First-principles data

Na2OTeZn [P4/mmm]
functional: r2SCAN
formation energy from the elements: -1.12 eV per atom

AlGaNP [Pmc2_1]
functional: HSE06
calculated band gap Eg: 1.07 eV

SiTa2 [P-3m1]
functional: rVV10
cell volume per atom: 18.0 Å3/atom

I6Pb2Zn [P-31m]
functional: DSH
calculated band gap Eg: 3.59 eV

In5P4Sb [I-4m2], (001) in-plane biaxial strain of -2%
functional: r2SCAN
perpendicular strain ε⊥ along the (001) normal: 2.152 %

Li2Ga2S3Se [C2]
functional: r2SCAN+rVV10
effective mass of electrons: 0.34 mₑ

rock-salt SrTe [Fm-3m]
functional: r2SCAN
lattice parameter a: 6.711 Å
mass per unit volume: 4.729 g cm⁻³
avg. NN distance rNN: 3.356 Å
minimum distance from Sr to any other atom: 3.356 Å
experiment: a = 6.65 Å (rock salt), density 4.83 g/cm³ (rock-salt)

Hf2TiAl [P4/mmm]
functional: MACE-MPA-0 (machine-learned potential)
elastic constant C44: 94.89 GPa
Poisson's ratio (Hill): 0.316
longitudinal wave velocity of the polycrystalline aggregate: 4.669 km s⁻¹
shear sound speed (polycrystalline): 2.422 km s⁻¹
Debye temperature from elastic constants: 301.6 K

As2Br2SSe [Pm]
functional: LDA
energy relative to the composition-weighted average of AsSeBr and AsSBr in their P21/m forms: 1.712 meV atom⁻¹
maximum zone-centre phonon frequency ω_max of the modelled cell: 315.6 1/cm

FLaO [P4/nmm]
functional: r2SCAN
remark: without LO-TO splitting
highest optical phonon frequency at Γ: 497 1/cm

PbSSeSn [R3m], (0001) in-plane biaxial strain of -1%
functional: r2SCAN
lattice parameter a: 4.198 Å
mass per unit volume: 6.796 g cm⁻³

TaTiCN [P-6m2]
functional: SevenNet-0 (machine-learned potential)
remark: without LO-TO splitting
highest optical phonon frequency at Γ: 626 1/cm

CaCl6Rh [R-3m]
functional: PBEsol
remark: doubtful
cell volume per atom: 30.0 Å3/atom

BiMn4Pt4Sb3 [P-43m]
functional: PBEsol
magnetization M: 1.34 μB/atom

CsInS2 [I-4m2]
functional: PBEsol
remark: without LO-TO splitting
highest optical phonon frequency at Γ: 285 1/cm

In2Zn [Cmmm]
functional: r2SCAN
formation energy from the elements: 0.12 eV per atom

C15 Co2Zr
functional: PBEsol
electron-phonon coupling strength λ: 0.515
electron mean free path at 300 K: 2.227 nm

Al2As3In2Sb [Cm]
functional: PET-OMat-S+D3(BJ) (machine-learned potential)
Debye temperature from elastic constants: 271.0 K

BaF6Mo [R-3]
functional: r2SCAN
remark: doubtful: the run may have ended in a false, metastable or unconverged electronic or spin state
min. optical phonon freq. at Γ (imag. as negative): -672.8 1/cm

InLiPdZr [F-43m]
functional: mTASK
directionally averaged hole effective mass (harmonic mean): 0.542 mₑ

AgBa2Br5 [C2/c]
functional: PBEsol
remark: without LO-TO splitting
highest optical phonon frequency at Γ: 133 1/cm

LaYPt2 [Amm2]
functional: PBEsol
remark: without LO-TO splitting
highest optical phonon frequency at Γ: 154 1/cm

MgBe2ZnS4 [P-42m], +2% biaxial strain in the (001) plane, other dimensions held
functional: SevenNet-0 (machine-learned potential)
strain energy: 7.100 meV atom⁻¹
average in-plane stress (σxx + σyy)/2 (tensile > 0): 3.089 GPa

GaN7Sc6 [I4/mmm]
functional: HSE06
mass per unit volume: 4.687 g cm⁻³
avg. NN distance rNN: 2.189 Å
lattice parameter a: 3.159 Å
lattice parameter c: 31.07 Å
avg. NN distance at the Ga site (6 neighbors): 2.200 Å